Relaxed structures from a DFT study of Au on Ga's site at the As core of the Frank partial of vacancy type in GaAs (F-43m)

They can include metastable forms and reference structures, such as a clean host or a free molecule. Learned potentials proposed many of the starting structures, and made any amorphous part.

The defect in the dipole's cell (As308AuGa307, charge +1, net moment 1 μB), relaxed in r2SCAN:
616
Lattice="21.3215 -21.2769 -1.8854 20.0624 21.2769 1.9412 0 0 16.0337" pbc="T T T"
Ga 10.262 -3.656 -0.052
Ga 23.975 -14.346 0.043
Ga 26.315 -11.055 0.047
Ga 7.861 -6.666 0.038
As 7.897 -4.202 0.02
Ga 3.345 -2.986 0.028
Ga 26.365 -1.221 0.033
As 3.478 -0.505 0.038
As 19.106 -18.336 0.09
Ga 21.493 -17.578 0.088
As 21.608 -15.116 0.064
Ga 16.956 -14.099 0.075
As 23.993 -11.881 0.057
As 17.013 -11.634 0.069
As 30.863 -11.097 0.099
Ga 19.36 -10.949 0.067
Ga 12.437 -10.413 0.076
As 26.302 -8.59 0.058
As 19.388 -8.498 0.065
As 12.451 -7.959 0.085
Ga 21.712 -7.758 0.063
Ga 28.515 -7.554 0.088
Ga 14.819 -7.397 0.057
As 33.079 -7.374 0.077
Ga 35.293 -6.213 0.08
As 21.716 -5.311 0.061
As 28.497 -5.158 0.072
As 14.847 -4.961 0.056
Ga 24.018 -4.549 0.059
Ga 17.195 -4.335 0.065
Ga 30.549 -3.85 0.077
As 35.285 -3.699 0.07
Ga 37.647 -2.831 0.065
As 24.105 -2.114 0.051
As 17.246 -1.912 0.08
Ga 29.532 -1.675 0.052
Ga 19.564 -1.174 0.068
Ga 12.646 -0.739 0.065
As 37.711 -0.34 0.05
As 12.773 1.588 0.835
Ga 9.48 7.728 1.692
As 7.449 6.166 1.901
As 14.035 7.69 1.87
Ga 16.296 8.603 1.945
As 25.154 -15.152 2.049
Ga 27.509 -14.299 2.001
As 8.961 -7.582 2.05
As 4.488 -3.868 2.03
Ga 6.87 -3.223 2.038
As 7.122 -0.729 2.037
As 34.066 -0.288 2.048
Ga 4.793 0.295 2.011
Ga 31.871 1.003 2.037
As 22.987 1.174 2.05
Ga 25.295 1.948 2.043
As 4.957 2.803 1.996
As 32.156 3.483 2.025
Ga 7.379 3.56 1.992
Ga 34.542 4.037 2.026
As 25.293 4.355 2.026
As 18.495 4.535 2.019
Ga 27.64 4.924 2.023
Ga 20.796 5.304 2.015
As 34.659 6.521 2.012
As 27.724 7.355 2.006
As 20.838 7.741 1.994
Ga 30.105 7.856 2.008
Ga 23.156 8.473 1.999
As 30.129 10.312 1.998
As 23.187 10.913 1.986
As 16.337 11.048 1.979
Ga 11.712 11.436 1.961
Ga 25.528 11.587 1.989
Ga 18.638 11.871 1.983
As 25.558 14.031 1.976
As 18.646 14.327 1.968
Ga 20.983 15.097 1.972
As 21.039 17.556 1.96
As 22.676 -18.408 2.095
Ga 17.94 -17.485 2.093
As 18.076 -15.008 2.077
Ga 20.441 -14.277 2.071
As 20.496 -11.814 2.071
As 27.504 -11.79 2.063
As 13.557 -11.339 2.07
Ga 22.834 -11.051 2.065
Ga 15.91 -10.718 2.074
Ga 29.685 -10.561 2.121
As 22.852 -8.591 2.068
As 15.931 -8.266 2.074
As 29.759 -8.105 2.095
Ga 25.161 -7.775 2.067
Ga 18.28 -7.625 2.072
Ga 11.31 -6.979 2.058
Ga 31.894 -6.733 2.089
As 25.156 -5.321 2.066
As 18.3 -5.186 2.072
As 11.32 -4.493 2.054
Ga 20.617 -4.458 2.069
Ga 27.401 -4.361 2.078
As 31.886 -4.232 2.079
Ga 13.728 -4.132 2.066
Ga 34.059 -2.905 2.069
As 20.689 -2.02 2.065
As 27.719 -1.935 2.066
As 13.704 -1.73 2.072
Ga 22.999 -1.255 2.061
Ga 16.083 -1.075 2.063
Ga 38.951 0.462 2.052
As 16.276 1.322 2.083
Ga 18.541 2.106 2.059
Ga 13.801 5.287 2.112
As 11.343 4.966 2.28
As 12.717 1.59 3.323
As 10.837 7.024 3.592
Ga 12.904 8.35 3.884
As 19.964 20.877 3.943
As 12.454 -7.943 4.039
Ga 3.347 -2.972 4.023
Ga 29.531 -1.686 4.031
As 3.486 -0.487 3.991
Ga 1.154 0.395 3.99
As 30.532 0.505 4.046
Ga 35.36 0.527 4.043
Ga 15.038 2.165 3.984
As 8.569 2.615 3.998
As 35.619 3.055 4.034
Ga 3.744 3.646 3.978
As 28.73 4.117 4.047
As 21.894 4.453 4.028
Ga 31.12 4.479 4.042
As 15.117 4.558 4.021
Ga 24.206 5.19 4.041
Ga 17.393 5.366 4.022
As 31.215 6.935 4.018
Ga 33.581 7.479 4.02
As 24.267 7.618 4.003
As 17.413 7.797 3.967
Ga 26.61 8.268 3.99
Ga 19.719 8.588 3.993
As 26.645 10.7 3.988
As 12.912 10.771 3.956
As 19.759 11.034 3.991
Ga 29.02 11.236 3.998
Ga 15.153 11.809 3.973
Ga 22.083 11.787 3.992
As 22.118 14.241 3.978
As 15.16 14.28 3.965
Ga 24.47 14.942 3.984
Ga 17.479 15.144 3.969
As 17.505 17.61 3.957
Ga 19.872 18.401 3.959
As 19.107 -18.34 4.1
Ga 21.494 -17.583 4.099
As 21.599 -15.12 4.077
Ga 23.959 -14.348 4.06
Ga 16.958 -14.105 4.081
As 23.981 -11.884 4.075
As 17.017 -11.64 4.076
Ga 26.296 -11.052 4.07
Ga 19.366 -10.952 4.079
Ga 12.444 -10.398 4.058
As 26.298 -8.59 4.076
As 19.393 -8.5 4.077
Ga 21.719 -7.762 4.078
Ga 28.516 -7.567 4.097
Ga 14.818 -7.374 4.082
As 33.08 -7.437 4.078
Ga 7.864 -6.658 4.058
Ga 35.283 -6.241 4.08
As 21.719 -5.315 4.076
As 28.501 -5.172 4.085
As 14.839 -4.933 4.091
Ga 24.023 -4.557 4.078
Ga 17.189 -4.322 4.072
As 7.904 -4.189 4.059
Ga 30.551 -3.861 4.086
As 35.282 -3.718 4.067
Ga 37.64 -2.84 4.072
As 24.101 -2.12 4.073
As 17.239 -1.899 4.057
Ga 19.556 -1.164 4.054
Ga 26.362 -1.23 4.08
Ga 12.678 -0.732 4.088
As 37.708 -0.345 4.054
Ga 8.243 0.111 4.114
As 26.393 1.15 4.063
As 19.56 1.268 4.092
Ga 21.861 2.019 4.053
Ga 11.018 3.322 4.066
Ga 10.268 -3.649 4.157
As 10.344 -1.221 4.785
Ga 28.609 1.829 4.809
Ga 9.56 7.374 5.731
As 7.371 6.143 5.879
As 13.983 7.541 5.912
As 9.609 9.914 5.91
Ga 27.499 -14.331 6.027
Ga 29.726 -10.668 6.038
As 4.468 -3.861 6.033
Ga 6.833 -3.179 6.047
As 6.918 -0.646 6.05
Ga 4.66 0.329 6.011
Ga 31.931 0.876 6.046
As 4.949 2.812 5.976
As 32.152 3.414 6.033
Ga 7.372 3.59 5.965
Ga 34.525 4.026 6.036
As 25.325 4.345 6.032
As 18.484 4.549 6.045
Ga 13.879 5.087 6.039
Ga 27.661 5.058 6.028
Ga 20.791 5.294 6.034
As 34.66 6.512 6.026
As 27.711 7.453 6.013
As 20.844 7.735 5.994
Ga 30.109 7.877 6.015
Ga 16.241 8.528 5.974
Ga 23.161 8.476 6.003
As 30.139 10.328 6.005
As 23.194 10.916 5.997
As 16.289 10.992 5.978
Ga 11.695 11.348 5.959
Ga 25.539 11.573 6
Ga 18.598 11.848 5.987
As 25.567 14.024 5.99
As 18.63 14.31 5.975
Ga 20.972 15.092 5.977
As 21.038 17.554 5.963
As 22.689 -18.411 6.104
Ga 17.934 -17.484 6.098
As 25.146 -15.161 6.065
As 18.077 -15.006 6.088
Ga 20.443 -14.276 6.086
As 20.502 -11.813 6.086
As 27.511 -11.823 6.066
As 13.546 -11.318 6.075
Ga 22.843 -11.053 6.089
Ga 15.908 -10.731 6.078
As 22.861 -8.594 6.086
As 15.931 -8.284 6.074
As 29.792 -8.191 6.067
Ga 25.175 -7.784 6.093
As 8.981 -7.589 6.057
Ga 18.274 -7.625 6.078
Ga 11.363 -7.097 6.069
Ga 31.9 -6.763 6.077
As 25.165 -5.33 6.087
As 18.289 -5.187 6.077
As 11.409 -4.666 6.067
Ga 20.604 -4.46 6.074
Ga 27.426 -4.405 6.109
As 31.891 -4.253 6.082
Ga 13.735 -3.987 6.082
Ga 34.073 -2.934 6.073
As 20.65 -2.023 6.071
As 27.74 -1.968 6.087
As 13.837 -1.529 6.102
Ga 22.963 -1.261 6.067
Ga 16.191 -1.014 6.07
As 34.125 -0.326 6.055
Ga 38.956 0.457 6.059
As 22.938 1.167 6.057
As 16.033 1.391 6.1
Ga 25.215 1.918 6.051
Ga 18.373 2.123 6.068
As 12.089 3.43 6.258
As 10.373 -1.193 7.316
Ga 28.611 1.827 7.281
As 10.713 6.85 7.783
Ga 8.322 0.189 7.929
Ga 12.827 8.216 7.915
As 19.987 20.879 7.95
As 7.914 -4.187 8.029
Ga 10.274 -3.626 7.967
Ga 3.35 -2.969 8.037
As 3.489 -0.484 8.038
Ga 1.155 0.393 8.025
As 30.531 0.497 8.045
As 26.394 1.157 8.042
As 19.55 1.267 8.045
As 8.575 2.799 7.993
As 35.616 3.051 8.039
Ga 3.767 3.638 7.983
As 28.729 4.122 8.015
Ga 10.713 4.325 8.049
As 21.896 4.453 8.041
Ga 31.12 4.48 8.02
Ga 24.207 5.19 8.02
As 31.215 6.936 8.017
Ga 33.577 7.493 8.022
As 24.264 7.618 8.013
As 17.437 7.789 7.977
Ga 26.608 8.265 8.033
Ga 19.736 8.586 7.991
As 12.882 10.678 7.96
As 26.645 10.696 8.013
As 19.751 11.032 7.991
Ga 29.018 11.234 8.009
Ga 15.118 11.772 7.973
Ga 22.077 11.788 7.995
As 22.114 14.242 7.983
As 15.145 14.256 7.971
Ga 24.464 14.947 7.984
Ga 17.467 15.133 7.975
As 17.504 17.604 7.963
Ga 19.876 18.401 7.965
As 19.101 -18.337 8.101
Ga 21.485 -17.58 8.096
As 21.608 -15.118 8.09
Ga 23.976 -14.352 8.086
Ga 16.957 -14.1 8.091
As 24.01 -11.888 8.094
As 17.014 -11.636 8.086
Ga 26.343 -11.076 8.098
Ga 19.362 -10.95 8.086
Ga 12.437 -10.409 8.09
As 26.329 -8.614 8.097
As 19.387 -8.498 8.082
As 12.451 -7.953 8.098
Ga 21.711 -7.759 8.082
Ga 28.592 -7.678 8.121
Ga 14.816 -7.383 8.067
As 33.078 -7.446 8.082
Ga 7.869 -6.657 8.05
Ga 35.281 -6.246 8.09
As 21.71 -5.312 8.078
As 28.547 -5.251 8.104
As 14.841 -4.946 8.059
Ga 24.011 -4.55 8.078
Ga 17.186 -4.316 8.079
Ga 30.558 -3.872 8.09
As 35.282 -3.723 8.082
Ga 37.64 -2.844 8.079
As 24.091 -2.115 8.069
As 17.228 -1.893 8.095
Ga 29.531 -1.698 8.067
Ga 19.546 -1.165 8.084
Ga 26.349 -1.222 8.052
Ga 12.684 -0.59 8.09
As 37.705 -0.349 8.065
Ga 35.358 0.522 8.065
Ga 21.852 2.019 8.056
As 15.105 4.534 8.081
Ga 17.381 5.359 8.064
Ga 14.937 2.133 8.209
As 12.578 1.744 8.875
Ga 9.458 7.516 9.742
As 7.364 6.134 9.923
As 14.079 7.67 9.928
As 4.499 -3.858 10.036
Ga 6.885 -3.198 10.029
As 7.158 -0.689 9.999
Ga 4.801 0.291 10.016
Ga 31.871 0.999 10.05
As 4.956 2.792 10.003
As 32.155 3.479 10.039
Ga 7.363 3.557 9.989
Ga 34.541 4.036 10.04
As 25.288 4.36 10.042
Ga 27.637 4.923 10.038
Ga 20.8 5.304 10.049
As 34.661 6.52 10.027
As 27.724 7.355 10.021
As 20.841 7.741 10.006
Ga 30.105 7.856 10.023
Ga 23.158 8.476 10.013
Ga 16.329 8.598 9.974
As 9.581 9.974 9.957
As 30.132 10.31 10.013
As 23.192 10.917 10.001
As 16.306 11.038 9.983
Ga 11.709 11.343 9.965
Ga 25.533 11.593 10.004
Ga 18.616 11.87 9.991
As 25.567 14.039 9.989
As 18.64 14.324 9.981
Ga 20.98 15.1 9.985
As 21.042 17.559 9.973
As 22.657 -18.417 10.099
Ga 17.94 -17.485 10.108
As 25.162 -15.179 10.093
As 18.076 -15.008 10.096
Ga 27.54 -14.384 10.076
Ga 20.44 -14.279 10.093
As 27.53 -11.874 10.13
As 20.498 -11.815 10.089
As 13.556 -11.339 10.083
Ga 22.838 -11.052 10.089
Ga 15.908 -10.716 10.086
As 22.854 -8.593 10.084
As 15.927 -8.264 10.082
Ga 25.165 -7.778 10.083
As 8.963 -7.586 10.06
Ga 18.274 -7.621 10.084
Ga 11.31 -6.977 10.071
Ga 31.912 -6.775 10.094
As 25.158 -5.325 10.077
As 18.292 -5.181 10.082
As 11.321 -4.492 10.069
Ga 20.608 -4.454 10.081
Ga 27.411 -4.38 10.065
As 31.898 -4.264 10.085
Ga 13.727 -4.119 10.07
Ga 34.063 -2.916 10.079
As 20.677 -2.015 10.077
As 27.715 -1.949 10.058
As 13.693 -1.721 10.069
Ga 22.985 -1.249 10.073
Ga 16.068 -1.065 10.092
As 34.065 -0.294 10.063
Ga 38.947 0.461 10.062
As 22.981 1.178 10.06
As 16.239 1.332 10.09
Ga 25.289 1.954 10.053
Ga 18.512 2.104 10.072
As 18.499 4.534 10.066
Ga 13.992 5.271 10.1
Ga 29.774 -10.801 10.153
As 29.835 -8.28 10.162
As 11.583 4.714 10.427
As 12.743 1.48 11.413
As 10.862 6.804 11.592
Ga 12.884 8.284 11.918
Ga 3.341 -2.99 12.028
Ga 29.531 -1.685 12.034
As 3.47 -0.512 11.98
Ga 1.146 0.387 11.995
Ga 15.036 2.139 12.026
As 8.529 2.535 12.005
As 35.619 3.056 12.049
Ga 3.718 3.621 11.982
As 31.215 6.934 12.033
Ga 33.581 7.479 12.034
As 24.267 7.618 12.019
As 17.435 7.789 11.995
Ga 26.61 8.268 12.004
Ga 19.737 8.585 12.011
As 12.877 10.73 11.998
As 26.645 10.699 12.002
As 19.755 11.034 11.996
Ga 29.021 11.234 12.012
Ga 15.128 11.783 11.987
Ga 22.082 11.79 12.001
As 22.122 14.245 11.99
As 15.152 14.263 11.982
Ga 24.476 14.949 11.994
Ga 17.472 15.134 11.983
As 17.501 17.603 11.971
Ga 19.868 18.395 11.97
As 19.958 20.872 11.951
As 19.108 -18.337 12.117
Ga 21.495 -17.585 12.116
As 21.602 -15.122 12.098
Ga 23.965 -14.355 12.088
Ga 16.954 -14.104 12.097
As 23.991 -11.888 12.094
As 17.012 -11.638 12.09
Ga 26.311 -11.059 12.105
Ga 19.36 -10.95 12.091
Ga 12.442 -10.402 12.072
As 26.299 -8.596 12.089
As 19.388 -8.499 12.087
As 12.452 -7.949 12.052
Ga 21.712 -7.758 12.087
Ga 28.517 -7.573 12.074
Ga 14.816 -7.38 12.094
As 33.103 -7.361 12.111
Ga 7.858 -6.671 12.063
Ga 35.312 -6.204 12.099
As 21.714 -5.312 12.083
As 28.505 -5.176 12.067
As 14.839 -4.943 12.094
Ga 24.017 -4.55 12.08
Ga 17.188 -4.327 12.088
As 7.895 -4.206 12.053
Ga 30.554 -3.858 12.076
As 35.292 -3.696 12.085
Ga 37.651 -2.829 12.087
As 24.099 -2.115 12.078
As 17.236 -1.904 12.073
Ga 19.553 -1.168 12.074
Ga 26.36 -1.227 12.076
Ga 12.672 -0.821 12.128
As 37.712 -0.338 12.07
Ga 8.224 0.045 12.124
As 30.532 0.506 12.059
Ga 35.361 0.528 12.056
As 26.393 1.153 12.067
As 19.56 1.264 12.095
Ga 21.86 2.018 12.065
As 28.731 4.118 12.061
As 15.089 4.534 12.121
As 21.896 4.452 12.057
Ga 31.12 4.479 12.055
Ga 24.208 5.19 12.063
Ga 17.382 5.354 12.074
Ga 10.26 -3.68 12.178
Ga 11.004 3.057 12.15
As 10.327 -1.264 12.821
Ga 28.608 1.83 12.819
Ga 9.916 6.133 13.792
As 7.418 5.915 13.922
As 14.024 7.609 13.95
Ga 27.576 -14.361 14.046
As 4.442 -3.889 14.048
Ga 6.807 -3.245 14.047
As 6.86 -0.741 14.022
Ga 4.611 0.26 14.018
As 4.859 2.729 13.977
Ga 7.244 3.429 13.958
As 32.153 3.418 14.048
As 25.333 4.341 14.048
Ga 27.665 5.061 14.042
As 34.657 6.513 14.041
As 27.71 7.455 14.029
As 20.848 7.732 14.017
Ga 30.108 7.877 14.031
Ga 23.165 8.473 14.022
Ga 16.291 8.561 13.993
As 30.137 10.327 14.021
As 23.188 10.912 14.009
As 16.305 11.018 13.992
Ga 11.777 11.467 14.035
Ga 25.533 11.568 14.012
Ga 18.614 11.857 13.995
As 25.56 14.018 14.003
As 18.635 14.316 13.989
Ga 20.975 15.09 13.99
As 21.034 17.55 13.976
As 22.687 -18.41 14.126
Ga 17.938 -17.483 14.118
As 25.188 -15.164 14.072
As 18.072 -15.005 14.104
Ga 20.436 -14.277 14.099
As 20.494 -11.813 14.096
As 27.548 -11.818 14.082
As 13.544 -11.319 14.091
Ga 22.831 -11.048 14.093
Ga 15.906 -10.731 14.095
Ga 29.682 -10.485 14.14
As 22.852 -8.588 14.092
As 15.929 -8.286 14.09
As 29.746 -8.051 14.094
Ga 25.161 -7.768 14.091
As 8.973 -7.593 14.072
Ga 18.274 -7.629 14.093
Ga 11.359 -7.118 14.086
Ga 31.895 -6.703 14.107
As 25.159 -5.317 14.086
As 18.292 -5.193 14.09
As 11.406 -4.693 14.086
Ga 20.608 -4.463 14.089
Ga 27.413 -4.375 14.083
As 31.88 -4.206 14.095
Ga 13.741 -4.043 14.101
Ga 34.076 -2.915 14.091
As 20.659 -2.027 14.085
As 27.746 -1.947 14.073
As 13.844 -1.594 14.127
Ga 22.973 -1.263 14.081
Ga 16.195 -1.049 14.099
As 34.129 -0.315 14.072
Ga 38.961 0.461 14.076
Ga 31.931 0.881 14.06
As 22.942 1.164 14.069
As 16.073 1.36 14.109
Ga 25.22 1.913 14.062
Ga 18.405 2.113 14.082
Ga 34.527 4.027 14.052
As 18.475 4.54 14.086
Ga 13.813 5.185 14.1
Ga 20.788 5.293 14.061
As 11.466 4.27 14.214
As 9.755 10.004 14.196
As 10.313 -1.229 15.349
Ga 28.609 1.836 15.292
As 10.497 7.902 15.392
Ga 12.895 8.465 15.889
Ga 8.159 0.061 15.951
Ga 1.156 0.393 16.046
As 8.329 2.552 15.984
Ga 3.765 3.63 16.007
As 28.731 4.129 16.031
Ga 31.122 4.481 16.037
Ga 24.216 5.186 16.035
As 31.214 6.937 16.034
Ga 33.576 7.493 16.039
As 24.265 7.615 16.032
As 17.435 7.786 16
Ga 19.737 8.58 16.013
As 26.639 10.693 16.029
As 12.994 10.865 16.019
As 19.749 11.027 16.006
Ga 29.013 11.23 16.025
Ga 22.074 11.778 16.011
Ga 15.221 11.864 16.008
As 22.103 14.229 16
As 15.182 14.322 15.995
Ga 24.45 14.926 16.001
Ga 17.499 15.166 15.995
As 17.518 17.628 15.981
Ga 19.887 18.41 15.983
As 19.993 20.884 15.967
As 30.531 0.515 16.061
Ga 35.362 0.529 16.085
As 26.397 1.158 16.058
As 19.568 1.258 16.065
Ga 21.867 2.013 16.074
As 35.618 3.055 16.057
As 21.907 4.447 16.056
As 14.997 4.552 16.128
Ga 17.315 5.356 16.075
Ga 26.608 8.263 16.051
Ga 15.075 2.155 16.203
Au 10.76 2.774 16.152
